crystal & space group & method & modulus of elasticity in shear [GPa] & Young modulus [GPa] \\
\hline
tetragonal Zr4NiGe & I422 & r²SCAN & 34 & 92 \\
CdSnAsP & I212121 & r²SCAN & 28 & 74 \\